Crystal & Symmetry & System & Functional & Average volume per atom [Å³/atom] \\
\hline
LiSc$_2$BiO$_6$ & R3 & under 8 GPa & vdW-DF2 & 12 \\
ZrPt$_5$Sb & P4/mmm & - & mBEEF & 17 \\
Y$_2$In$_2$Se$_5$S & Cm & uniaxial strain ε = -4.5% along [001] & HSE06+D3(BJ) & 26 \\
Y$_2$Mn$_2$CSi$_2$ & C2/m & under 1.5 GPa & r2SCAN meta-GGA & 16 \\
Ba$_2$ReH$_7$ & Cm & -0.8% biaxial strain parallel to (001) & PET-OMat-S (machine-learned potential) & 14 \\
trigonal RbK5P2 & P3m1, trigonal & (0001) biaxial strain, ε = -0.75% & HSE06 hybrid DFT & 36 \\
TiRh$_5$ & Cmmm & uniaxial strain ε = -2% along [001] & r2SCAN meta-GGA & 14 \\
Ta$_2$GeB & P6$_3$/mmc & - & HSE06 hybrid DFT & 15 \\